{"formula": "P_In defect near the interface between HfO2 and In-terminated InP(001)", "case": "3.6 Å into the InP from interface 1, the upper cation-terminated (001) face of InP against HfO2, at a site bonded to 4 P", "xc": "hybrid DFT (HSE06)", "remark": "one site in one model; a metastable level; includes a wider rearrangement of the stack; its depth differs with its charge; this method missed its lab check; includes rebonding", "vertical trap level above E_V of InP, charge state +1 → 0 [eV]": 1.43, "reorganization energy in the final charge state, q = +1 → 0 [eV]": 0.37, "vertical trap level above E_V of InP, charge state 0 → +1 [eV]": 0.34, "reorganization energy in the final charge state, q = 0 → +1 [eV]": 0.72, "mass-weighted displacement ΔQ between charge states +1 and 0 [amu^½ Å]": 23.8}
{"formula": "threefold-coordinated In atom (two P neighbors, one O neighbor, one dangling bond) near the Al2O3/In-terminated InP(001) interface", "case": "0.4 Å deep in InP, from interface 1 at its cation-terminated top (001) face bordering Al2O3", "xc": "hybrid DFT (HSE06)", "remark": "one site in one model; one charge is only metastable; this method failed its lab check on Si and SiC", "vertical trap level above E_V of InP, charge state 0 → -1 [eV]": 1.87, "reorganization energy in the final charge state, q = 0 → -1 [eV]": 0.43, "vertical trap level above E_V of InP, charge state -1 → 0 [eV]": 0.85, "reorganization energy in the final charge state, q = -1 → 0 [eV]": 0.59, "mass-weighted displacement ΔQ between charge states 0 and -1 [amu^½ Å]": 5.5}